Simulation summary

When a B_i center in ordered In0.25Al0.75P [P-43m, No. 215] (ordered alloy) is calculated with HSE06, the shortest B–P separation, defect charge +3 is 2.08 Å, the shortest B–P separation, defect charge 0 is 1.89 Å and the shortest B–P separation, defect charge -1 is 1.95 Å.